Calculated properties

When Ti4CN3 (space group Pm-3m, No. 221) is calculated with DFT (LDA), the transverse speed of sound in a polycrystal is 6.479 km/s and the elastic Debye temperature is 1017 K.

When F substituting for O (F_O) (next to 2 Ta and 1 Y) in YScTa2O8 (space group P2, No. 3) (6.25% F) is calculated with WC, the net spin moment of the cell is 1 μB and the largest spin moment on one atom is 0.436 μB.

We ran PBE0@PBE on the (11-20) surface of Ga2AlN3 (space group P3m1) (4.7 Å film) and found that its ionization energy is 6.72 eV.

When TiTaRu2(100) surface (space group Pmma, No. 51) (4.4 Å film) is calculated with DFT-PBE, the work function is 4.29 eV.

We ran DFT (LDA) on the (010) surface of LaYSc2O6 (space group Cm) (6.8 Å film) and found that its surface energy is 1.39 J/m2.

We ran DFT-PBEsol on In2GaAs3 (space group Cc, No. 9) and found that its formation energy is -0.23 eV/atom.

We ran PBE0 on Te substituting for Br (Te_Br) in ordered NaBr0.75Cl0.25 (space group Pm-3m, No. 221) (16.7% Te) and found that its calculated widest gap near the Fermi level is 2.495 eV, its calculated gap between filled and empty levels is 1.294 eV, its net spin moment of the cell is 1 μB and its largest spin moment on one atom is 0.462 μB.

When MgS (magnesium sulfide) (space group P63mc, No. 186) is calculated with B3LYP, the calculated widest gap near the Fermi level is 4.995 eV and the calculated gap between filled and empty levels is 4.995 eV.

When AgBiS(010) surface (space group Pnma, No. 62) (8.8 Å film) is calculated with DFT-PBE, the work function is 4.46 eV.

When a neutral interstitial H atom (H_i) in hexagonal close-packed yttrium (36-atom cell, from the pure elements) is calculated with DFT (LDA) (remark: doubtful: it includes the strain energy of another functional's geometry), the formation energy is -1.34 eV.

We ran DFT-PBE on a neutral O vacancy (V_O) (site 2 of 6) in ordered In0.5Ga1.5O3 (space group Cm, No. 8) (30-atom cell) and found that its mean outward shift of the defect site's first shell of neighbours is -0.057 Å and its largest shift of a host atom is 0.243 Å.

When Fe2PdCo3Ni3 (space group P31m, No. 157) is calculated with EAM (force field), the shear modulus (Hill average) is 55.19 GPa, the Young's modulus (Hill average) is 148.2 GPa, the highest zone-centre vibration of the computed cell is 264.3 cm⁻¹ and the energy of mixing from FeCoNi and PdCoNi in the P3m1 structure is -13.21 meV/atom.

We ran DFT-PBEsol on B substituting for Ge (B_Ge) (site 2 of 2) in SnGe2SiO8 (space group Imm2, No. 44) (16.7% B) and found that its calculated widest gap near the Fermi level is 1.725 eV and its calculated gap between filled and empty levels is 0.000 eV.

We ran DFT-PBE on alpha-LiBi(110) surface (11.8 Å film) (remark: doubtful) and found that its density of states within about 0.2 eV of the Fermi level is 0.347 states/eV per atom.

When Ag2Na2OTe(100) surface (space group Cmm2, No. 35) (16.3 Å film) is calculated with DFT-PBE, the mean distance to the nearest neighbour is 2.208 Å, the distance between the film's outermost nuclei is 12.36 Å and the shortest distance between two atoms is 2.054 Å.

When a neutral Au interstitial (Au_i) in γ-brass Au5Cd8 (26-atom cell, Cd-rich) is calculated with PBE+D3(BJ) (remark: doubtful: it includes the strain energy of another functional's geometry), the formation energy is 0.43 eV.